Simulation summary

| Compound | Space group | System | Functional | Result |
|---|---|---|---|---|
| Pb3SSe2 | C2/c | neutral Se interstitial, 36-atom cell | DFT-HSE06 | theoretical maximum gap around the Fermi energy 0.669 eV; theoretical occupied-unoccupied gap 0.669 eV |
| Mg2Cu3Ga | P63/mmc | - | PET-OMat-S (machine-learned potential) | isotropic shear modulus μ (Hill approximation) 50.42 GPa; VRH Young's modulus 127.3 GPa; elastic stiffness c11 164.2 GPa; elastic stiffness c12 52.76 GPa; elastic stiffness c13 51.24 GPa; elastic stiffness c33 166.2 GPa |